Calculated properties

r2SCAN predicts that Mg2Al2S2Se3 (P-3m1) (remark: doubtful: it includes the strain energy of another functional's geometry) has a ΔH_f of -1.3 eV/atom.

PBEsol gives Pt3W (P6_3/mmc, No. 194) a mean density of states in a window of roughly ±0.2 eV centred on E_F of 0.586 states/eV per atom.

HSE06 predicts that F6SrZn2 (C2/m, No. 12) has a calculated E_g of 6.9 eV.

MACE-MPA-0 (machine-learned potential) gives LaPd2Sb2Zr (P-3m1, No. 164) a bulk modulus B_0 of 96 GPa.

LDA predicts that NaAlSe2 (I-42d) has an electron band mass of 0.21 m0.

r²SCAN+D3(BJ)-ATM gives Cs2F5OTa (I4mm, No. 107) a ΔH_f of -3.3 eV/atom.

r2SCAN gives Sc2GaN3 (I4/mmm) (-1% biaxial strain in the (001) plane) a strain-induced change in total energy of 3.013 meV atom⁻¹ and a mean in-plane normal stress in the tension-positive convention of -4.060 GPa.

r2SCAN gives LaMn2P4Ru2Y (C222, No. 21) a ΔH_f of -1.0 eV/atom.

PBEsol gives Co2HfIn (Fm-3m, No. 225) a volume of 15 Å³ per atom.

PBEsol gives W3V2C5 (P-6m2) an elastic constant C33 of 866.7 GPa, an elastic constant C44 of 203.6 GPa, a ν (Hill average) of 0.246, a longitudinal sound velocity v_l (polycrystalline) of 7.363 km/s, a polycrystalline transverse sound velocity of 4.275 km/s and a Θ_D (elastic) of 659.4 K.

optB88-vdW predicts that MoReS8Sn2 (P3m1, No. 156) has a mean density of states in a window of roughly ±0.4 eV centred on E_F of 0.251 states/eV per atom.

r²SCAN+SOC predicts that N2Y3 (P-3m1, No. 164) has a mean density of states in a window of roughly ±0.2 eV centred on E_F of 0.297 states/eV per atom.

r2SCAN gives Ni3Sc2Y (P4/mmm, No. 123) (on the lattice of YSc2Pd3) an avg. NN distance r_NN of 2.857 Å and a mean radius of the first coordination shell around the nickel site of 3.067 Å.

PBEsol predicts that MgPdZnZr (F-43m, No. 216) has an electrical resistivity at 300 K of 33 uOhm cm.

MN15 predicts that ordered Cd0.25Zn0.75Te0.25Se0.75 (Pm, No. 6) (remark: doubtful: it includes the strain energy of another functional's geometry) has an enthalpy of mixing ΔH_mix from the Pmm2 end members CdZn3Se4 and CdZn3Te4 of 13.88 meV atom⁻¹.

PBEsol gives Au2MgSiTe4 (I-42m, No. 121) a volume of 30 Å³ per atom.